DFT results

We ran PET-OMAD-S (machine-learned potential) on ZrMo5 (space group Cmmm) and found that its formation energy per atom is 0.0 eV per atom.
When HfV3Pt4 (space group I4mm) is calculated with PET-OMAD-S (machine-learned potential), the formation energy per atom is -0.5 eV per atom.
We ran r²SCAN on NaZnCdAlSe3S (space group P1) and found that its formation energy per atom is -1.0 eV per atom.
We ran SCAN on Cs3RbBr4 (space group Cmmm) (remark: doubtful: it includes the strain energy of another functional's geometry) and found that its formation energy per atom is -2.1 eV per atom.
When AgCu2AsO4 (space group Pmn21) is calculated with MACE-MPA-0 (machine-learned potential), the formation energy per atom is -0.8 eV per atom.
We ran BEEF-vdW on Y3PdLiAg (space group I4/mmm) and found that its formation energy per atom is -0.4 eV per atom.
When CaMg3Au4 (space group P4/mmm) is calculated with BEEF-vdW, the formation energy per atom is -0.6 eV per atom.
We ran GGA-PBEsol on LaInS2 (space group R-3m) and found that its formation energy per atom is -1.2 eV per atom.
When TiAgCu2 (space group Fm-3m) is calculated with r²SCAN, the formation energy per atom is 0.0 eV per atom.
When Zr2GaC (space group R-3m) is calculated with WC, the formation energy per atom is -0.8 eV per atom.
We ran optB88-vdW on CaAsPN4 (space group Cc) (remark: doubtful: it includes the strain energy of another functional's geometry) and found that its formation energy per atom is -0.6 eV per atom.
We ran GGA-PBEsol on TiVGe (space group P4/nmm) and found that its formation energy per atom is -0.6 eV per atom.
We ran optPBE-vdW on Ba4AgZn (space group P4/mmm) and found that its formation energy per atom is -0.2 eV per atom.
When BaSrTiTe4 (space group P21/m) is calculated with r²SCAN, the formation energy per atom is -1.5 eV per atom.
We ran r2SCAN+rVV10 on Cd6SSe4Te (space group P3m1) and found that its formation energy per atom is -0.7 eV per atom.
We ran WC on MoZrCrRu (space group P4mm) and found that its formation energy per atom is -0.1 eV per atom.